Simulation summary

Cu3Cd (Pm-3m, No. 221), constrained to the Au3Cd lattice
functional: hybrid DFT (HSE06)
remark: doubtful
⟨v_F⟩: 11.65 10⁵ m/s

L12 Pt3Ag (Pm-3m, No. 221), under uniaxial strain of -1.6% in the [001] direction
functional: DFT (LDA)
⟨v_F⟩: 4.448 10⁵ m/s
elastic strain energy: 1.215 meV per atom
uniaxial tensile stress (negative in compression): -1.709 GPa

ZrIr2Li (P4/mmm, No. 123), constrained to the ZrIr2Zn lattice
functional: hybrid DFT (HSE06)
remark: doubtful
⟨v_F⟩: 5.288 10⁵ m/s

AuPd (I41/amd, No. 141), constrained to the PtPd lattice
functional: LDA (VWN)
remark: doubtful
⟨v_F⟩: 3.506 10⁵ m/s

VAgSi2 (P4/mmm, No. 123)
functional: AM05
remark: doubtful
⟨v_F⟩: 3.364 10⁵ m/s

LuCoC2 (Amm2, No. 38)
functional: SCAN+rVV10
remark: doubtful
⟨v_F⟩: 2.549 10⁵ m/s

Mg2CoAg (P4/mmm), on the lattice of Mg2PtAg
functional: DFT (r2SCAN)
remark: doubtful
⟨v_F⟩: 8.423 10⁵ m/s

Ni2CuIn (P4/mmm, No. 123)
functional: DFT (r2SCAN)
remark: doubtful
⟨v_F⟩: 4.123 10⁵ m/s

Zn2PtAg (P4/mmm, No. 123)
functional: LDA+SOC
remark: doubtful
⟨v_F⟩: 9.062 10⁵ m/s

PdNiAuIn (Pmmm, No. 47), -1% (001) biaxial strain
functional: rev-vdW-DF2
remark: doubtful
⟨v_F⟩: 4.091 10⁵ m/s

W2RuAg (Cmmm)
functional: hybrid DFT (HSE06)
remark: doubtful
⟨v_F⟩: 6.243 10⁵ m/s

AgGe (Cmcm, No. 63)
functional: hybrid DFT (HSE06)
remark: doubtful
⟨v_F⟩: 8.970 10⁵ m/s

NbPdGe (P-6m2, No. 187)
functional: SCAN+rVV10
remark: doubtful
⟨v_F⟩: 3.352 10⁵ m/s

PdSnBi2 (Cmmm, No. 65)
functional: r2SCAN-L
remark: doubtful
⟨v_F⟩: 7.897 10⁵ m/s

RhNiCuSn (F-43m, No. 216), constrained to the RhNiCuGa lattice
functional: DFT (LDA)
⟨v_F⟩: 4.966 10⁵ m/s

ScInCdAl (Pmmm, No. 47)
functional: WC
remark: doubtful
⟨v_F⟩: 7.245 10⁵ m/s

MoNi (P21/m)
functional: DFT-PBEsol
remark: doubtful
⟨v_F⟩: 3.235 10⁵ m/s

Li3Zn (P4/mmm, No. 123)
functional: r2SCAN+SOC
remark: doubtful
⟨v_F⟩: 6.591 10⁵ m/s

Pd3Cd (Pm-3m, No. 221)
functional: rev-vdW-DF2
remark: doubtful
⟨v_F⟩: 3.277 10⁵ m/s

InSnSb (P3m1, No. 156), constrained to the AuSnSb lattice
functional: DFT (r2SCAN)
remark: doubtful
⟨v_F⟩: 9.870 10⁵ m/s

Sc2ZrZn (P4/mmm, No. 123)
functional: DFT (LDA)
⟨v_F⟩: 2.463 10⁵ m/s

tin triphosphide (SnP3) (Pmm2, No. 25)
functional: PBEsol+D3(BJ)
remark: doubtful
⟨v_F⟩: 6.215 10⁵ m/s

V2MoFe (Fm-3m, No. 225)
functional: DFT (r2SCAN)
remark: doubtful
⟨v_F⟩: 2.712 10⁵ m/s

TiTaNbRh (F-43m, No. 216), constrained to the TiTaMoRh lattice
functional: rSCAN
remark: doubtful
⟨v_F⟩: 3.170 10⁵ m/s